We ran r2SCAN+rVV10 on ZnRe2O8·4H2O [P-1] and found that its O–H nearest-neighbor distance is 0.98 Å, its Re–O nearest-neighbor distance is 1.72 Å and its Zn–O nearest-neighbor distance is 2.05 Å. We ran r²SCAN on C14 Be2V and found that its distance between nearest beryllium atoms is 2.13 Å and its V–Be nearest-neighbor distance is 2.54 Å. When C14H16MnN2O6 [P21/c] is calculated with r2SCAN+rVV10, the H–O nearest-neighbor distance is 0.98 Å, the H–C nearest-neighbor distance is 1.08 Å, the C–O nearest-neighbor distance is 1.26 Å, the N–C nearest-neighbor distance is 1.33 Å, the distance between nearest carbon atoms is 1.39 Å and the Mn–O nearest-neighbor distance is 2.15 Å. We ran r2SCAN+rVV10 on (NH4)2B12H12 [Fm-3] and found that its N–H nearest-neighbor distance is 1.02 Å and its H–B nearest-neighbor distance is 1.20 Å. We ran r²SCAN on FMgNbO3 [C2/m] and found that its Nb–O nearest-neighbor distance is 1.76 Å and its Mg–F nearest-neighbor distance is 1.98 Å. When Br5CuKMn [C2/c] is calculated with r2SCAN+U+rVV10, the Cu–Br nearest-neighbor distance is 2.39 Å, the Mn–Br nearest-neighbor distance is 2.58 Å and the K–Br nearest-neighbor distance is 3.23 Å. We ran r²SCAN on Mg3In2Al [Cmmm] and found that its Mg–In nearest-neighbor distance is 3.05 Å and its Mg–Al nearest-neighbor distance is 3.08 Å. When IrMn8Nb3 [P3m1] is calculated with r²SCAN, the distance between nearest manganese atoms is 2.41 Å, the Nb–Ir nearest-neighbor distance is 2.85 Å, the Nb–Mn nearest-neighbor distance is 2.85 Å and the distance between nearest niobium atoms is 2.86 Å. We ran r²SCAN on C2Ce6Cl3N [C2/m] and found that its Ce–N nearest-neighbor distance is 2.53 Å, its Ce–C nearest-neighbor distance is 2.56 Å and its Ce–Cl nearest-neighbor distance is 3.07 Å. When Pd4Sn2Sr3 [C2/m] is calculated with r²SCAN, the Pd–Sn nearest-neighbor distance is 2.69 Å and the Sr–Pd nearest-neighbor distance is 3.13 Å. When Mn22CoC6 [Fm-3m] is calculated with r²SCAN, the Mn–C nearest-neighbor distance is 2.07 Å, the distance between nearest manganese atoms is 2.47 Å and the Mn–Co nearest-neighbor distance is 2.55 Å. We ran r²SCAN on Cu2Ge3Y2 [Cmcm] and found that its Cu–Ge nearest-neighbor distance is 2.44 Å and its Y–Ge nearest-neighbor distance is 2.97 Å. When AgBr6MnPb [P312] is calculated with r2SCAN+U+rVV10, the Mn–Br nearest-neighbor distance is 2.67 Å, the Ag–Br nearest-neighbor distance is 2.74 Å and the Pb–Br nearest-neighbor distance is 2.99 Å. We ran r²SCAN on MnRhZn6 [Fm-3m] and found that its Mn–Zn nearest-neighbor distance is 2.68 Å and its Rh–Zn nearest-neighbor distance is 2.68 Å. When RbTlCO3 [C2/m] is calculated with r²SCAN, the C–O nearest-neighbor distance is 1.27 Å, the Tl–O nearest-neighbor distance is 2.55 Å and the Rb–O nearest-neighbor distance is 2.85 Å. When As3Cs3Ru2 [P21/m] is calculated with r2SCAN+rVV10, the Ru–As nearest-neighbor distance is 2.36 Å and the Cs–As nearest-neighbor distance is 3.38 Å. We ran r²SCAN on InMgY [P63/mmc] and found that its Mg–In nearest-neighbor distance is 2.83 Å and its Y–Mg nearest-neighbor distance is 3.36 Å. We ran r2SCAN+rVV10 on PaTe4Tl3 [Cmmm] and found that its Pa–Te nearest-neighbor distance is 2.93 Å and its Tl–Te nearest-neighbor distance is 3.31 Å. When HgK2NpO6 [C2/m] is calculated with r²SCAN, the Np–O nearest-neighbor distance is 1.88 Å, the Hg–O nearest-neighbor distance is 2.10 Å and the K–O nearest-neighbor distance is 2.81 Å. We ran r²SCAN on Cu2GaSc4Zn [R-3m] and found that its Sc–Cu nearest-neighbor distance is 2.80 Å, its Sc–Zn nearest-neighbor distance is 2.84 Å and its Sc–Ga nearest-neighbor distance is 2.85 Å. When BaCuMnTe3 [Cmcm] is calculated with r2SCAN+rVV10, the Cu–Te nearest-neighbor distance is 2.59 Å, the Mn–Te nearest-neighbor distance is 2.86 Å and the Ba–Te nearest-neighbor distance is 3.51 Å. We ran r²SCAN on Cu4IrSc5 [P4/mmm] and found that its Sc–Cu nearest-neighbor distance is 2.78 Å and its Sc–Ir nearest-neighbor distance is 2.79 Å. We ran r2SCAN+rVV10 on Cl6MgRa2 [P21/c] and found that its Mg–Cl nearest-neighbor distance is 2.46 Å and its Ra–Cl nearest-neighbor distance is 3.22 Å. When rock-salt LuBi [Fm-3m] is calculated with r2SCAN+rVV10, the Lu–Bi nearest-neighbor distance is 3.08 Å. When Br4HgInLi [C2/m] is calculated with r2SCAN+rVV10, the In–Br nearest-neighbor distance is 2.52 Å, the Li–Br nearest-neighbor distance is 2.52 Å and the Hg–Br nearest-neighbor distance is 3.51 Å. We ran r2SCAN+rVV10 on Cl8S9Ta4 [I4mm] and found that its distance between nearest sulfur atoms is 2.06 Å, its Ta–Cl nearest-neighbor distance is 2.32 Å and its Ta–S nearest-neighbor distance is 2.48 Å. We ran r2SCAN+rVV10 on Sm2NBr2Cl [C2/m] and found that its Sm–N nearest-neighbor distance is 2.29 Å, its Sm–Cl nearest-neighbor distance is 2.81 Å and its Sm–Br nearest-neighbor distance is 2.93 Å. When CaCuAu4Al2 [R-3m] is calculated with r²SCAN, the Au–Al nearest-neighbor distance is 2.62 Å, the Cu–Au nearest-neighbor distance is 2.63 Å and the Ca–Au nearest-neighbor distance is 3.11 Å. We ran r²SCAN on MgInAlO4 [P4122] and found that its Al–O nearest-neighbor distance is 1.92 Å, its Mg–O nearest-neighbor distance is 1.99 Å and its In–O nearest-neighbor distance is 2.15 Å. When La2Pd3RhSi4 [P-4m2] is calculated with r²SCAN, the Pd–Si nearest-neighbor distance is 2.46 Å, the Rh–Si nearest-neighbor distance is 2.46 Å and the La–Pd nearest-neighbor distance is 3.23 Å. We ran r²SCAN on Fe2Al3Si3 [P21/c] and found that its Fe–Si nearest-neighbor distance is 2.24 Å, its Fe–Al nearest-neighbor distance is 2.39 Å and its Al–Si nearest-neighbor distance is 2.47 Å. We ran r²SCAN on In3Li3O8Rh [R-3m] and found that its Rh–O nearest-neighbor distance is 2.01 Å, its In–O nearest-neighbor distance is 2.16 Å and its Li–O nearest-neighbor distance is 2.21 Å.